r²SCAN run on amorphous Ga2O3, O atom (bonded to 3 Ga at 1.81 to 2.02 Å), defect-free, quenched sample 1 (remark: such values missed their lab check; a learned potential made the glass) finished: C_Q(¹⁷O) = 5.33 MHz, EFG asymmetry parameter η = 0.81
HSE06 on r2SCAN geometries run on amorphous InGaZnO4, O atom (bonded to 1 In and 2 Ga; 2.67 Å from the defect) at interstitial H (charge -1; as H on metal; nearest metals In at 1.9 Å, Ga at 2.0 Å, Zn at 2.6 Å, Ga at 3.1 Å and Zn at 3.4 Å) (remark: such values missed their lab check; a learned potential made the glass; usually not the lowest form at this charge) finished: C_Q(¹⁷O) = 4.69 MHz
LAK on r2SCAN geometries run on amorphous gallium-zinc oxide (1:1 Ga:Zn), O atom (bonded to 1 Ga and 3 Zn; 3.61 Å from the defect) at interstitial H (charge -1; as a hydroxyl; nearest metals Ga at 2.2 Å, Ga at 2.4 Å, Zn at 2.4 Å, Zn at 2.6 Å and Zn at 2.7 Å) (remark: such values missed their lab check; a learned potential made the glass; metals trap two of the electrons, and in HSE06 such forms are almost never as stable as charge +1; includes a lasting rearrangement of the glass) finished: C_Q(¹⁷O) = -2.48 MHz
r²SCAN run on amorphous In-Ga-Zn-O (In:Ga:Zn = 4:2:3), O atom (bonded to 1 Ga and 3 Zn; 3.51 Å from the defect) at interstitial H (charge -1; as a hydroxyl; nearest metals Zn at 2.4 Å, Zn at 2.4 Å, Ga at 2.5 Å, Zn at 2.6 Å and Ga at 2.8 Å) (remark: such values missed their lab check; a learned potential made the glass; it may ionize in a larger cell; metals trap two of the electrons, and in HSE06 such forms are almost never as stable as charge +1) finished: C_Q(¹⁷O) = 3.76 MHz, EFG asymmetry parameter η = 0.67
r²SCAN run on amorphous indium-gallium oxide (1:1 In:Ga), O atom (bonded to 1 In and 2 Ga; 2.82 Å from the defect) at an O vacancy (charge +2; the missing O was bonded to 2 In and 1 Ga; nearest metals Ga at 2.5 Å, In at 2.5 Å, In at 2.6 Å, Ga at 2.7 Å and In at 3.4 Å) (remark: such values missed their lab check; a learned potential made the glass) finished: C_Q(¹⁷O) = 5.91 MHz, EFG asymmetry parameter η = 0.62
r2SCAN with semicore states run on amorphous gallium-zinc oxide (1:2 Ga:Zn), O atom (bonded to 1 Ga and 3 Zn at 1.87 to 2.47 Å), defect-free quenched configuration #2 (remark: such values missed their lab check; a learned potential made the glass) finished: C_Q(¹⁷O) = -3.54 MHz
HSE06 on r2SCAN geometries run on amorphous In-Ga oxide (In:Ga = 3:1), O atom (bonded to 3 In and 1 Ga; 2.93 Å from the defect) at an O vacancy (charge 0; the missing O was bonded to 2 In and 2 Ga; nearest metals Ga at 1.8 Å, In at 1.9 Å, Ga at 2.2 Å, In at 2.7 Å and Ga at 3.3 Å) (remark: such values missed their lab check; a learned potential made the glass; it may ionize in a larger cell; the sign means little, as η is near 1) finished: C_Q(¹⁷O) = -4.23 MHz
r²SCAN run on amorphous indium-zinc oxide (1:1 In:Zn), O atom (bonded to 2 In and 2 Zn at 1.90 to 2.21 Å), defect-free quenched configuration #4 (remark: such values missed their lab check; a learned potential made the glass) finished: C_Q(¹⁷O) = -0.84 MHz, EFG asymmetry parameter η = 0.11